DFT results

orthorhombic TlCaVF₆ (thallium calcium vanadium fluoride) [Imma]; r²SCAN+U; asymptotic Curie temperature: 0.86 K